First-principles data

4H-silicon carbide [#186], carbon–magnesium defect pair (C_Si–Mg_Si), 4H polytype, charge +1, spin 3/2, on the hexagonal site of Si and the quasi-cubic site of Si, about Cs symmetry, nucleus: C with 3 Si at 1.86 Å and 1 Mg at 2.24 Å, 5.23 Å from the atom with the most spin by r2SCAN on HSE06 geometries → N↑ − N↓ in the atom's Voronoi cell 0.373 electrons
SiMe4 adsorbed on Ge(100)-(2×1), with one OH and one H on each dimer, and every OH on the same side of the row, undissociated, 0.78 molecules/nm² by r2SCAN+rVV10 → Bader net charge on the adsorbed molecule or its fragments 0.00 e, VL shift upon adsorption -0.08 eV
(0001) face of low quartz (α-SiO2), terminated by geminal silanols at 9.7 per nm², C atom (in C6H20AlN3; bonded to 3 H and N; C-N 1.48 Å; one of 5 alike) of reacted Al(NMe2)3 (turned into C6H20AlN3 (with H2 from the slab, on O)), coverage = 0.70/nm2 by r2SCAN ΔSCF on r2SCAN+rVV10 geometries (remark: not checked against measurements; other products may be lower) → C 1s XPS chemical shift from C bound to 3 H and one N in gas-phase Al[N(CH3)2]3 1.21 eV, initial-state part of the C 1s shift (relative to C bonded to 3 H and N in gaseous Al(NMe2)3) 1.95 eV, final-state (screening) part of the C 1s shift (relative to C bonded to 3 H and N in gaseous Al(NMe2)3) -0.74 eV
hafnium carbide (HfC) [#225], vacancy-assisted platinum migration, C-site substitutional–vacancy pair, vacancy also on the C site by r2SCAN (remark: not checked against measurements) → impurity–vacancy binding energy (positive if attractive) 0.20 eV
gas-phase ligand exchange ZnCl2 + Al(N(CH3)2)3 → Zn(N(CH3)2)Cl + Al(N(CH3)2)2Cl by r2SCAN-D4//ωB97X-D3(BJ) (remark: not checked against measurements) → heat of reaction ΔH at 298 K 28.5 kJ mol⁻¹
amorphous ternary oxide containing indium and gallium in a mole ratio of 3 to 1, O atom (of a hydroxyl; neighbours Ga at 1.91 Å (which has 4 O), In at 2.23 Å (6 O); H at 0.995 Å; 1.0 Å from the defect) at interstitial H (charge -1; as a hydroxyl; nearest metals Ga at 2.3 Å, In at 2.7 Å, In at 2.8 Å, In at 2.9 Å and In at 3.1 Å) by HSE06 ΔSCF on r2SCAN geometries (remark: a learned potential made the glass; metals trap two of the electrons, and in HSE06 such forms are almost never as stable as charge +1; includes a lasting rearrangement of the glass; without the cell's charged background, about 0.2 eV higher per unit of positive charge) → O 1s XPS binding energy shift vs. the mean over O atoms in the defect-free film 0.59 eV
Au_1 on Zr(0001) by PBEsol (remark: the same calculation in r2SCAN+rVV10 missed its lab check on barriers) → E_a for hopping along the fast-diffusion direction 0.124 eV
hydroxylated anatase TiO2(001) surface (4.7 terminal OH/nm²), O atom (in C6H15O3Ti; bonded to C and Ti, and to Ti of the surface) of the adsorbed product of the step O-H* + Ti(OEt)4 → O-Ti(OEt)3* + EtOH, coverage = 0.78/nm2 by r2SCAN on r2SCAN+rVV10 geometries (remark: the real surface's full reconstruction is left out; the product may have lower forms) → ground-state partial charge on O from Bader analysis -1.17 e, QTAIM charge of O in the presence of the core hole, including the hole's charge -0.73 e, gain in QTAIM electron population of the adsorbate due to the core hole (exaggerates the charge transfer) 0.28
YF3(010) + 1 YF3 unit, reaction Y* + 3 F* + 2 Hhfac(g) → YF(hfac)2(g) + 2 HF(g) at the added Y atom (originally bonded to 6 F), surface unit cell of 1.66 nm² by RPBE//r2SCAN+rVV10 (remark: r2SCAN+rVV10 missed its lab check on which materials etch) → overall energy of reaction per atom etched 1.01 eV
bare Rh(111) surface, adsorbed product of the step NMe2* → MeN=CH2* + H* (earlier: NMe2 is adsorbed alone), coverage = 1.01/nm2 by r2SCAN on r2SCAN+rVV10 geometries (remark: the product may have lower forms) → adsorbate-modified work function 4.48 eV
tetragonal germanium dioxide, arsenic substituting for germanium (As_Ge), total magnetic moment 1 μB for q = 0 and 0 μB for q = -1 by r2SCAN (remark: one charge is never the lowest (negative U); one charge would lose its carrier to a band; such barriers missed their lab check, and real ones can be far lower) → classical electron capture barrier at charge 0 from the configuration coordinate diagram 0.25 eV, classical thermal barrier for hole capture from the 1D configuration-coordinate model, starting charge state -1 0.61 eV
cobalt (Co) [#194], stretched along [0001], otherwise unconstrained by PBEsol → Young's modulus E in the linear elastic regime 414 GPa